With rev-vdW-DF2, we obtain for the band of the O-H stretch of weakly hydrogen-bonded OH bonded to Si (4 modes per cell) at the reacting site before the step O-MoOCl3* + H2O → O-MoOCl2(OH)* + HCl (earlier: MoOCl4 binds at O-H and loses Cl as HCl) on SiO2(101) (α-cristobalite, 4.9 single silanols/nm²) (1.6 nm² surface cell) (remark: such values missed their lab check in r2SCAN+rVV10) an intensity-weighted mean harmonic frequency of 3615 1/cm.
Calculations on the band of the antisymmetric N-H stretch of weakly hydrogen-bonded NH2 bonded to Si (one mode per cell) at the reacting site after the step Ru(chd)(CO)3 → Ru(chd)(CO)2* + CO (chd = 1,3-cyclohexadiene) on β-Si3N4(0001) with 6.0 NH2 and 6.0 NH per nm² (1.5 nm² cell) with DFT-PBEsol (remark: such values missed their lab check in r2SCAN+rVV10; the product may have lower forms) yield a harmonic wavenumber of 3511 1/cm.
With DFT-PBEsol, we obtain for the band of the rock of CH3 bonded to Ru and Si (the 2nd highest in wavenumber of 3 such; one mode per cell) at the reacting site before the step SiMe3* → SiMe2* + Me* (earlier: SiMe3(NMe2) dissociates at its bond to NMe2) on clean Ru(0001) surface (1.0 nm² surface cell) (remark: such values missed their lab check in r2SCAN+rVV10) a harmonic wavenumber of 731 1/cm.
With r2SCAN+rVV10, we obtain for the band of the Ga-N stretch of NH bonded to Ga and Si (mixed with the Si-N stretch of NH bonded to Ga and Si; one mode per cell) at the reacting site after the step N-H* + SiMe3(NMe2) → N-SiMe3* + HNMe2 on GaN(10-10) with all Ga on-top sites singly occupied by NH2 and all N on-top sites by H (1.0 nm² surface cell) (remark: the product may have lower forms) a harmonic wavenumber of 499 1/cm and a harmonic frequency of the deuterated isotopologue (D replacing H) of 443 1/cm.
With r2SCAN+rVV10, we obtain for a gain peak (mostly the antisymmetric C-H stretch of CH3 bonded to N; the 2nd highest in wavenumber of 4 such) in the infrared difference spectrum (after less before, reacting groups only, field normal to the surface, 20 cm-1 line width) of the step Hf(NMe2)4 → Hf(NMe2)3* + NMe2* on bare AlN(10-10) surface (0.9 nm² surface cell) (remark: the product may have lower forms) a harmonic wavenumber of 3017 1/cm.
With DFT-PBEsol, we obtain for the band of the Hf-Cl stretch of Cl bonded to Hf (mixed with the antisymmetric Hf-O stretch of OH bonded to two Hf; the higher in wavenumber of 2 such; one mode per cell) at the reacting site after the step O-HfCl3* + H2O → O-HfCl2(OH)* + HCl (earlier: HfCl4 binds at O-H and loses Cl as HCl) on a-HfO2 with 6.7 surface OH sites per nm² (1.2 nm² surface cell) (remark: such values missed their lab check in r2SCAN+rVV10; one small patch, and a learned potential made the glass; the product may have lower forms; less sure, as it couples to atoms that were held) a harmonic wavenumber of 355 1/cm.
Calculations on the band of the bend of CH bonded to two C (mixed with the C-C stretch of CH bonded to two C; the 2nd highest in wavenumber of 7 such; one mode per cell) at the reacting site after the step Si-H* + CoCp2 → Si-C5H5* + CoH(C5H5) on (2×1)-reconstructed Si(100) surface with each dimer atom capped by a single H (1.2 nm² surface cell) with rev-vdW-DF2 (remark: the product may have lower forms) yield a harmonic wavenumber of 1274 1/cm.
With r2SCAN+rVV10, we obtain for the band of the Al-O stretch of O bonded to three Al and Hf (mixed with the Al-O stretch of OH bonded to Al; one mode per cell) at the reacting site after the step O-H* + HfCl4 → O-HfCl3* + HCl on hydroxylated alpha-Al2O3 (1-102) carrying 4.1 × 10¹⁴ terminal and 4.1 × 10¹⁴ bridging OH per cm² (1.2 nm² surface cell) (remark: such values missed their lab check in r2SCAN+rVV10; the product may have lower forms; less sure, as it couples to atoms that were held) a harmonic wavenumber of 651 1/cm.
Calculations on the band of the antisymmetric Mo-N stretch of N bonded to C and three Mo (the lower in wavenumber of 2 such; one mode per cell) at the reacting site after the step NMe2* → NMe* + CH3* (earlier: NMe2 is adsorbed alone) on clean Mo(110) surface (1.1 nm² surface cell) with DFT-PBEsol (remark: such values missed their lab check in r2SCAN+rVV10; the product may have lower forms) yield a harmonic wavenumber of 366 1/cm.